Crystal	Symmetry	Case	Theory	Remark	Electron effective mass [mₑ]
TaNb$_2$VO$_{10}$	P$\bar{4}$	-	GGA-PBE	doubtful	0.95
YScAlInN$_4$	Cm	-1.2% uniaxial strain parallel to [001]	r²SCAN	-	0.45
InSc2AlN4	P3m1	-	GGA-PBE	-	0.29
TiGe3O8	C2/m	-	r²SCAN	-	1.37
delafossite AgTaN$_2$	-	under biaxial strain of +0.5% in the (11$\bar{2}$0) plane	r²SCAN	doubtful	0.37
ScNbO$_4$	I$\bar{4}$m2	-	r2SCAN+rVV10	doubtful	0.51
ordered LiBr$_{0.75}$Cl$_{0.25}$	Pm$\bar{3}$m	-	r²SCAN	-	0.39
BaPbHfZrO6	Pmmm	+2% uniaxial strain along [010]	GGA-PBE	doubtful	0.69